At the GGA-PBE level, AuCu2Sn (space group Amm2, No. 38) (+1% isotropic strain within the (001) plane) shows an average volume per atom of 16.6 A^3/atom. At the r2SCAN+D3(BJ) level, ordered Sn0.25Ge0.75 (space group P-4m2, No. 115) shows a mean density of states in a window of roughly ±0.2 eV centred on EF of 0.026 states/eV per atom.